DFT results

RuPt4Zn [P4/mmm] by HSE -> DOS near EF (about ±0.2 eV) 0.549 states/eV per atom, Hill shear modulus 106.5 GPa, isotropic Young's modulus in the Voigt–Reuss–Hill (VRH) scheme 280.1 GPa, c11 434.0 GPa, c12 145.7 GPa, c13 193.8 GPa
ZrTe2 [R-3m] by rev-vdW-DF2 -> bulk modulus K 25 GPa
CaPdGaGe [R3m] by GGA-PBEsol -> DOS near EF (about ±0.2 eV) 0.434 states/eV per atom, mean magnitude of the group velocity on the Fermi surface 6.026 10⁵ m/s
ZrV2Te4 [Cm] by GGA-PBEsol -> magnetic moment 0.01 μB per atom
W2Ru3Ni [Cm], -2.4% biaxial strain in the (100) plane by GGA-PBEsol -> atomic volume 13.5 Å³ per atom
MnCoAl2 [P4/mmm] by r²SCAN -> magnetic moment 0.89 μB per atom
TaV3Co4Ge4 [Cm] by GGA-PBEsol -> DOS near EF (about ±0.4 eV) 0.815 states/eV per atom, ΔE vs. Pm order 3.394 meV per atom
CuInSb [I4mm] by GGA-PBEsol -> DOS near EF (about ±0.2 eV) 0.396 states/eV per atom
LaPdSi2 [Cmcm], +2.25% biaxial strain in the (001) plane by r²SCAN -> theoretical energy band gap 0.00 eV
Sr3Pb2O7 [Cmcm] by r²SCAN -> CBM effective mass 0.55 m₀
Zr3Pd4As4 [I-42m] by HSE (remark: doubtful: it includes the strain energy of another functional's geometry) -> formation energy -0.94 eV per atom
CdH12TeO9 [R3], at 3 gigapascals by PET-OMat-S (machine-learned potential) -> atomic volume 9.1 Å³ per atom